Within r2SCAN+D3(BJ)-ATM, an As-on-Se substitution (site 4 of 8) in Cd4HgZn3Se8 (P3m1, trigonal) (1/24 substitution) (remark: doubtful) is found to have a net spin moment of the cell of 0.400 μB and a largest spin moment on one atom of 0.108 μB.

Within Stillinger-Weber (force field), Cd3Zn2SeTe2S2 (Pm, monoclinic) is found to have a bulk modulus of 62 GPa.

Within optB88-vdW, the (100) surface of BaAuIn2Ge (I4mm) (9.3 Å film) (remark: doubtful: it includes the strain energy of another functional's geometry) is found to have a surface energy of 0.69 J/m2.

TiCrN (P4/nmm) was studied in PET-OMat-S (machine-learned potential), where its bulk modulus equals 237 GPa.

Within DFT (PBEsol), a neutral Ag monovacancy (5-fold site) in Ag3MnP2O8 (P-1, triclinic) (42-atom supercell, referenced to the pure elements) is found to have a formation energy of -0.09 eV.

Within HSE06 hybrid DFT, a (100) slab of BeZnS2 (Pna2_1, orthorhombic) (9.3 Å slab) is found to have an electron affinity of 2.55 eV.

A neutral Si-on-Ru antisite (12-fold site) in Zr4Ru7Si6 (Im-3m, cubic) (34-atom supercell, referenced to the pure elements) was studied in DFT (PBEsol), where its formation energy equals -0.81 eV.

Within r2SCAN meta-GGA, VCo3 (Pm-3m, cubic) is found to have a formation energy of -0.01 eV/atom.

A neutral Pd monovacancy (site 1 of 4) in Pd9AuSn2 (P4/mmm, tetragonal) (24-atom supercell, referenced to the pure elements) was studied in rev-vdW-DF2 (remark: doubtful: it includes the strain energy of another functional's geometry), where its formation energy equals 1.21 eV.

VRuAg2 (P4/nmm, tetragonal) was studied in r2SCAN meta-GGA, where its density of states within about 0.2 eV of the Fermi level equals 0.494 states/eV per atom.

A Mo-on-Ta substitution in TaRuPt2 (P4/mmm, tetragonal) (1/8 substitution) was studied in DFT (PBEsol), where its substitution energy equals 1.89 eV.

La3LuAl4O12 (Im-3m, cubic) was studied in DFT (PBEsol), where its formation energy equals -3.34 eV/atom.

A neutral Cu monovacancy (6-fold site) in YCu7O12 (Im-3, cubic) (40-atom supercell) was studied in PBEsol+DMFT, where its largest lasting moment of a d shell in the paramagnet equals 0.173 μB and its largest instantaneous moment of a d shell equals 0.995 μB.

Within r2SCAN meta-GGA, a Bi-on-Mg substitution (site 1 of 3) in wadsleyite (magnesium orthosilicate) (1/8 substitution) is found to have a net spin moment of the cell of 1 μB and a largest spin moment on one atom of 0.183 μB.

Within SG4, BaCu2SnS4 (CBTS) (P3_121, trigonal) (remark: doubtful: it includes the strain energy of another functional's geometry) is found to have a formation energy of -0.80 eV/atom.

Sn5Ge2Si5 (Pm, monoclinic) was studied in optPBE-vdW (remark: doubtful: it includes the strain energy of another functional's geometry), where its formation energy equals 0.17 eV/atom.